1. Ti5Se4 (I4/m), Fe substituting for Ti (12-fold site), 1 in 15: r2SCAN+rVV10 substitution energy E_sub 0.82 eV
2. ordered Hg₀.₂₅Zn₀.₇₅Te (R3m, No. 160), Sb_{Te} center (site 4 of 4), 1 in 16: LDA (remark: doubtful: it includes the strain energy of another functional's geometry) substitution energy E_sub 1.25 eV
3. CoSn₂ (I4/mcm, No. 140), Hf_{Co} center, 1 in 8: LDA (remark: doubtful: it includes the strain energy of another functional's geometry) substitution energy E_sub 0.33 eV
4. wurtzite InAs, Li_{In} center, 1 in 18: HSE06 (remark: doubtful: it includes the strain energy of another functional's geometry) substitution energy E_sub 1.67 eV
5. ScCuZrSe4 (Imma), Y substituting for Sc, 1 in 4: r2SCAN substitution energy E_sub -0.33 eV
6. La₃Pd₄Zn₄ (C2/m, No. 12), Ga_{Zn} center, 1 in 12: r2SCAN substitution energy E_sub -0.43 eV
7. TiTa2Mo6 (P-31m), Cr substituting for Mo, 1 in 18: PET-OMat-S (machine-learned potential) substitution energy E_sub 0.51 eV
8. HfTi₅C₂N₄ (Pmm2, No. 25), Mn_{Ti} center (site 5 of 5), 1 in 20: PBEsol substitution energy E_sub 3.51 eV
9. ScCu₂Si (Cmcm, No. 63), Sb_{Si} center, 1 in 8: PBEsol substitution energy E_sub 0.54 eV
10. NbW3Se7Te (P3m1), S substituting for Se (site 4 of 7), 1 in 21: rVV10 substitution energy E_sub -0.65 eV
11. TiSn₃S₂Se₆ (P3m1, No. 156), Sc_{Ti} center, 1 in 4: MACE-MPA-0+D3(BJ) (machine-learned potential) substitution energy E_sub -1.05 eV
12. ZnIr₂Se₄ (I4₁/amd, No. 141), Sb_{Se} center, 1 in 16: r2SCAN substitution energy E_sub 1.21 eV